r2SCAN+SOC run on Be2Ru (P6_3/mmc, No. 194) finished: DOS near E_F (about ±0.4 eV) = 0.603 states/eV per atom
r2SCAN meta-GGA run on Y4AgIn (P4/mmm) finished: calculated band gap E_g = 0.0 eV